Simulation summary

HSE06-D3(BJ)//r2SCAN+rVV10 predicts that the reaction Si2H5* → SiH2* + SiH3* (decomposition of an adsorbed fragment; the group's SiH3 moves to a surface Ge atom that is three or more bonds from its site, and its Si atom bonds to a surface Ge atom that is two bonds from its site) at the two atoms of one dimer (Ge-Si2H5 and Ge-H) on (001)-(2×1) surface of Si with a Ge surface layer one atom thick, clean away from the reaction site (in-plane supercell area 2.36 nm²) (remark: r2SCAN+rVV10 missed its lab check on barriers; a lower path may exist; a state with two lone dangling bonds may have a lower, spin-polarized form) has an activation barrier of 2.38 eV and an activation energy of the reverse reaction of 2.16 eV.
r2SCAN+rVV10 gives wurtzite-type GaN with dysprosium substituted on 16.7% of the cation sites (zero external stress, random alloy modelled by one Ga₄₀Dy₈N₄₈ SQS) an effective coordination number of Ga of 4.0, a mean bond length of gallium atoms of 1.959 angstrom, an effective coordination number of Dy of 4.0, a mean bond length of dysprosium atoms of 2.219 angstrom, an effective coordination number of N of 3.7 and a mean bond length of nitrogen atoms of 1.978 angstrom.
HSE06-D3(BJ)//r2SCAN+rVV10 predicts that the reaction [C4H12NSi]* + Ru(acac)2(CO)2 → [C4H12NSi]Ru(acac)2(CO)* + CO (Ru(acac)2(CO)2 = bis(acetylacetonato)dicarbonylruthenium) at a full inhibitor layer of bis(dimethylamino)dimethylsilane (bound by SiMe2(NMe2)2 + H* → SiC4H12N* + C2H7N; 2.1 per nm²), less one molecule per cell, on a-SiO₂ with a surface OH coverage of 4.1 per nm² (in-plane cell area 1.45 nm²) (remark: not checked against measurements; one patch of a glass that a learned potential made; the reference layer relaxed to a lower form; the slab has a lower form) has a transition-state energy referenced to the reactants at infinite separation of 1.29 eV, an activation barrier relative to the adsorbed state of 2.47 eV, a reaction energy to the adsorbed products, relative to the separated reactants of 0.30 eV and a reaction energy from the separated reactants to the separated products of 0.30 eV.
r2SCAN ΔSCF on r2SCAN+rVV10 geometries gives a surface Al atom (bonded to 3 O, and to Cl of the adsorbate; 0.5 Å above the adsorbate-free surface's top heavy atom) beside intact adsorbed BCl3 on bare, unpassivated (0001) surface of the α polymorph of Al₂O₃ (surface coverage 0.73 nm⁻²) (remark: its lab check passed, but had no case like this; at best metastable, as a reacted form is lower; a bond of the surface opens) an Al 2p3/2 BE shift from the substrate signal of 0.91 eV, an Al 2p3/2 BE shift from the substrate line (initial-state part only) of 0.61 eV and a final-state term of ΔE_B(Al 2p3/2) relative to the substrate peak of 0.30 eV.
r²SCAN gives a Hf atom (bonded to 5 O at 2.07 to 2.56 Å and 1 N at 2.14 Å; bonded to the added N; 2.7 Å into the orthorhombic Hf0.5Zr0.5O2 from the electrode's outer plane that the polarization points away from) at N on O's site (1.4 Å outside the electrode's outer plane that the polarization points away from) in a stack of TiN(111)/orthorhombic Hf₀.₅Zr₀.₅O₂/TiN(111) stack (remark: one small model of the interface; the stack's own moments are left out) a Bader atomic charge Q_B(Hf) in the electronic ground state of 2.19 e and a screening charge (electrons gained) on the core-hole atom in bands within roughly 1 eV of E_F of 0.66.
optB88-vdW//rev-vdW-DF2 gives the surface reaction CH₂C(CH₂)O_ads → CH₂C(CH)O_ads + H_ads on single-crystal Ir(111) (remark: the same calculation in rev-vdW-DF2 missed its lab check) an activation barrier relative to the adsorbed reactant of 1.13 eV.
transition-state theory on rev-vdW-DF2//r2SCAN+rVV10 gives (cyclopentadienyl)tris(dimethylamido)hafnium adsorbed on a full inhibitor layer of N,N-dimethylaniline (bound by PhNMe2 → C8H10N* + ½ H2; 1.9 per nm²) on bare (0001) face of ruthenium (in-plane cell area 1.57 nm²) (remark: not checked against measurements; with estimated vibrations) a log10 k_des (k_des in s⁻¹) for desorption of the intact molecule at 150 °C of 12.4.
HSE06 (partly with r2SCAN force constants) + T-matrix and Boltzmann transport gives S on Ge's site in diamond-cubic Ge (space group Fd-3m) (charge +1, 1 unpaired electron, no free-carrier scattering, 1e20 defects/cm³) (remark: the same calculation in r2SCAN missed its lab check on dopants that give free carriers; leaves out scattering by the defect's spin or reorientation; from a small supercell, whose images affect the defect strongly) an average rate of phonon scattering by defects at 0.5 THz of 0.24 ns⁻¹, an average rate of phonon scattering by defects at 1 THz of 5.2 ns⁻¹, an average rate of phonon scattering by defects at 1.5 THz of 53 ns⁻¹, an average rate of phonon scattering by defects at 2 THz of 87 ns⁻¹, an average rate of phonon scattering by defects at 3 THz of 41 ns⁻¹ and an average rate of phonon scattering by defects at 4 THz of 24 ns⁻¹.
transition-state theory on optB88-vdW//r2SCAN+rVV10 gives the reaction O-H* + Ru(EtCp)2 → O-Ru(EtCp)* + EtCpH (Ru(EtCp)2 = bis(ethylcyclopentadienyl)ruthenium) at a full inhibitor layer of butylphosphonic acid (bound by BuPO3H2 + OH* → PC4H10O3* + H2O; 3.3 per nm²), less one molecule per cell, on a-HfO₂ with a surface OH coverage of 6.7 per nm² (1.19 nm² supercell, gas pressure 10 Pa) (remark: not checked against measurements; an unconfirmed saddle; one patch of a glass that a learned potential made; with estimated vibrations) a log10(net TOF / s⁻¹) at 150 °C, without competing reactions of -12.0, a log10(net TOF / s⁻¹) at 250 °C, without competing reactions of -6.7 and a log10(net TOF / s⁻¹) at 350 °C, without competing reactions of -5.2.
r²SCAN predicts that intermetallic RuAl (space group Pm3̄m) (under [110] uniaxial compressive stress) (remark: run without spin, though a magnetic state lies lower at the highest stress) has an interatomic distance of the Ru-Ru neighbours stretched most by the load at 0% strain in compression of 2.981 angstrom, an interatomic distance of the Ru-Ru neighbours stretched most by the load at 0.8% strain in compression of 2.991 angstrom, an interatomic distance of the Ru-Ru neighbours stretched most by the load at 2% strain in compression of 3.006 angstrom, an interatomic distance of the Ru-Ru neighbours stretched most by the load at 4% strain in compression of 3.034 angstrom, an interatomic distance of the Ru-Ru neighbours stretched most by the load at 6% strain in compression of 3.065 angstrom and an interatomic distance of the Ru-Ru neighbours stretched most by the load at 8% strain in compression of 3.102 angstrom.
r2SCAN+rVV10 gives the reaction Si-C + NH3 → Si-NH2 + H-C of one molecule with one Si-C bond in amorphous SiCN:H with a hydrogen content of 39 at.% (simulation cell Si₃₆N₂₂C₂₈H₅₄) (for one 1.89 Å Si–C linkage singled out for a low-lying reaction product, its attacked Si joined to 1 H, 1 N and 2 C and its outgoing C to 1 H and 3 Si at 90°, 110° and 146° to the linkage) (remark: the glass is a bond-switching model) a zero-point shift in the energy of the molecular precursor state at the bond (free gas and empty glass as reference) of 0.03 eV and a change in zero-point energy on reaction (from the free molecule and the empty glass) of 0.07 eV.
rev-vdW-DF2 predicts that the reaction Ru(EtCp)2(g) + SiH3N(CH3)2(g) → RuSi(s) + 2 cyclo[C(CHCH3)CHCHCHCH](g) + CH3NCH2(g) + 3 H2(g) (remark: this method missed its lab check, putting depositions too far uphill) has a ΔE_rxn (electronic) of 2.53 eV, a reaction free energy ΔG(T = 200 °C, p_i = 1 bar for each gas) of -0.78 eV, a reaction free energy ΔG(T = 300 °C, p_i = 1 bar for each gas) of -1.35 eV and a reaction free energy ΔG(T = 400 °C, p_i = 1 bar for each gas) of -1.93 eV.
r2SCAN on HSE06 geometries gives the Va_O–N_O pair in indium gallium zinc oxide InGaZnO₄ (space group P2/m) (Ga and Zn ordered in rows, charge 0, spin 1/2, on the O site with 2 Ga and 2 Zn at a mean 1.99 Å and the O site with 2 Ga and 2 Zn at a mean 2.03 Å, about C1 symmetry, nucleus: In with 6 O at 2.16 to 2.24 Å, 4.85 Å from the atom with the most spin) (remark: this charge is never the stable one) a C_Q(¹¹⁵In) of 178 MHz and a spin-up minus spin-down electron count in the atom's Voronoi cell of 0.002 electrons.
transition-state theory with Eckart tunneling on ωB97M-V//ωB97X-D3(BJ) gives the gas-phase formation of Al(CH₃)₂(OOH) and H₂ from AlH(CH₃)₂ and H₂O₂ by protonolysis (remark: this method missed its lab check on rates; overstated, as the saddle lies below the reactants) a decadic logarithm of the reaction rate constant in cm³ per molecule per second at 100 °C in the high-pressure limit of -11.6, a decadic logarithm of the reaction rate constant in cm³ per molecule per second at 200 °C in the high-pressure limit of -12.1, a decadic logarithm of the reaction rate constant in cm³ per molecule per second at 300 °C in the high-pressure limit of -12.4 and a decadic logarithm of the reaction rate constant in cm³ per molecule per second at 400 °C in the high-pressure limit of -12.5.
r²SCAN predicts that an O atom (bonded to 3 Ga and 1 Zn at 1.88 to 2.22 Å) in amorphous In-Ga-Zn oxide (In:Ga:Zn = 1:3:2) (defect-free, quenched sample 2) (remark: such values missed their lab check; a learned potential made the glass) has a C_Q(¹⁷O) of -2.97 MHz and a η (EFG) of 0.46.
harmonic transition-state theory on rev-vdW-DF2 gives the reaction C2H2* → CHC* + H* on Co(0001) (remark: this method missed its lab check on barriers) a log10 of the forward rate constant in s⁻¹ at 200 °C of 4.7, a log10 of the forward rate constant in s⁻¹ at 300 °C of 6.3, a log10 of the forward rate constant in s⁻¹ at 400 °C of 7.4, a log₁₀(k_−1/s⁻¹), reverse step, per site with θ = 1 for each reacting adsorbate, T = 300 °C of 7.6 and a log10 of the probability of reaction per surface impingement from the gas at 300 °C of 0.0.
transition-state theory on rev-vdW-DF2//r2SCAN+rVV10 predicts that the reaction Si-H* + AcOH → Si-OAc* + H2 (AcOH = acetic acid) on Si(100)-(2×1), with one H on each dimer atom (1.18 nm² cell, gas at 10 Pa) (remark: this method missed its lab check on sticking probabilities) has a log10(net TOF / s⁻¹) at 150 °C, without competing reactions of -8.0, a log10(net TOF / s⁻¹) at 250 °C, without competing reactions of -6.5, a log10(net TOF / s⁻¹) at 350 °C, without competing reactions of -5.4 and a log10(net TOF / s⁻¹) at 450 °C, without competing reactions of -4.6.
r2SCAN ΔSCF on r2SCAN+rVV10 geometries predicts that a C atom (bonded to H and 2 C, and to Mo of the surface; C-C 1.43 to 1.45 Å, C-surface Mo 2.55 Å; one of 3 alike) of intact adsorbed benzene on bare Mo(110) (coverage 0.89 per nm²) (remark: its lab check passed, but had no case like this) has a C 1s core-level binding energy relative to E_F (calibrated against one experimental peak) of 284.54 eV.
ωB97X-D3(BJ) predicts that the reactant complex of the gas-phase oxidative addition Ru(CH3)Cp(CO) + SiH2Cl2 → Ru(SiH2Cl)(CH3)CpCl(CO) (singlet state) has an entropy relative to the separated reactants at 298 K and 1 bar of -195.3 J/(mol K), a length of the extra ruthenium-hydrogen bond connecting the two reaction partners of 1.60 angstrom, a Mayer bond order of the additional Ru–H bond between the two reactants of 0.62 and a sum of Hirshfeld charges on the atoms of the first reactant of 0.22 e.
scalar-relativistic CCSD(T) gives an isolated system of one neutral copper atom and one neutral iodine atom (lowest-energy state found, classical scattering from the repulsive branch, as a function of c.m. collision energy) (remark: not checked against measurements) a σ_m at 100 eV of 4.32 Å², a σ_m at 300 eV of 2.82 Å² and a σ_m at 1000 eV of 1.58 Å².
B2GP-PLYP-D3(BJ)//ωB97X-D3(BJ) gives the NH₂⁻ + InH₂ fragmentation channel in DEA to gaseous InH₂(NH₂) (remark: not checked against measurements) a thermochemical reaction threshold ΔE(0 K) of 2.63 eV.
r²SCAN predicts that fcc Cu(100) with 7.8 F atoms per nm², deposited at random and annealed (mean of 2 samples, 102 Å² surface cell) has a mean interatomic distance of bonded Cu–F pairs linking added atoms and substrate of 2.08 angstrom.
r2SCAN+rVV10 gives nickel (100) surface, bare before adsorption, with 1.0 × 10¹⁴ S atoms/cm² adsorbed (0.96 nm² slab cell) an avg. Bader partial charge, added S on 4 Ni of -0.60 e and a r(S-Ni), average bond length for added S atoms bonded to 4 Ni of 2.193 angstrom.
B2GP-PLYP-D3(BJ)//ωB97X-D3(BJ) predicts that the gas-phase dissociation Ti(OEt) → Ti + OEt (remark: not checked against measurements; a ground state's spin is unsure; a structure keeps a stray imaginary mode) has a BDE at 0 K of 3.83 eV.
transition-state theory on rev-vdW-DF2//r2SCAN+rVV10 gives the reaction RuCp2 → C10H9Ru* + H* (by C-H scission; RuCp2 = bis(cyclopentadienyl)ruthenium) on bare (110) face of tungsten (1.13 nm² supercell, gas pressure 10 Pa) (remark: this method missed its lab check on sticking probabilities; crowded by its periodic images; the adsorbed molecule has a nearly broken bond; with estimated vibrations) a log10(net TOF / s⁻¹) at 150 °C, without competing reactions of 4.2, a log10(net TOF / s⁻¹) at 250 °C, without competing reactions of 4.2, a log10(net TOF / s⁻¹) at 350 °C, without competing reactions of 4.1 and a log10(net TOF / s⁻¹) at 450 °C, without competing reactions of 4.1.
B2GP-PLYP-D3(BJ)//ωB97X-D3(BJ) gives gaseous W(O)Me2⁻ (doublet, anion of: dimethyloxotungsten) a quartet–doublet electronic energy gap (E_Q − E_D) of 0.56 eV.
r2SCAN+rVV10 predicts that lanthanum and tantalum co-doped tetragonal-phase ZrO₂ (P42/nmc), at 12.5% and 12.5% of cation sites, respectively (zero external stress, random alloy modelled by one Zr₂₄La₄Ta₄O₆₄ SQS) (remark: the tetragonal cell is distorted, and is tetragonal only on average) has an average Bader charge of La of 2.16 e, an average Bader charge of Zr of 2.69 e, an average Bader charge of Ta of 2.99 e and an average Bader charge of O of -1.33 e.
scalar-relativistic Hartree-Fock predicts that an isolated system of one neutral germanium atom and one neutral indium atom (lowest electronic state found, relative to the separated-atom limit) (remark: not checked against measurements) has a V(r = 1.4 Å) of 30.72 eV, a V(r = 1.5 Å) of 20.56 eV, a V(r = 1.6 Å) of 13.82 eV, a V(r = 1.8 Å) of 6.141 eV, a V(r = 2 Å) of 1.976 eV and a V(r = 2.2 Å) of -0.064 eV.
ωB97M(2)//PBE0-D3(BJ) gives the gas-phase reaction W(CO)5(CNMe) → W(CO)4(CNMe) + CO (CNMe: methyl isocyanide) (remark: this method missed its lab check) a BDE_298 of 193.2 kJ mol⁻¹.
LAK predicts that Ni5Ge3 (space group C2/c) (r2SCAN structure, axes c < b < a) has a ⟨v_F⟩ of 3.52 ×10⁵ m/s.
optB88-vdW//rev-vdW-DF2 gives the fragmentation of adsorbed SiFCH₃ into CH₃ and SiF adspecies on Si-terminated CoSi₂(111) (remark: the same calculation in rev-vdW-DF2 missed its lab check) an activation barrier relative to the adsorbed reactant of 1.41 eV.
PBEsol + Boltzmann transport with a constant mean free path gives the calcium cobalt silicide CaCoSi (space group P4/nmm) (r2SCAN-relaxed structure) (remark: the same calculation in r2SCAN missed its lab check; without dispersion, so weakly bound layers or chains may lie too far apart) a 295 K ordinary Hall coeff. (low field, B along a, − for electrons, + for holes) of 3.40 ×10⁻¹⁰ m³/C, a low-field ordinary Hall coefficient R_H at 295 K for B ∥ c of 0.091 ×10⁻¹⁰ m³/C and an ordinary ⟨R_H⟩ (295 K, B → 0, orientation average) of 2.30 ×10⁻¹⁰ m³/C.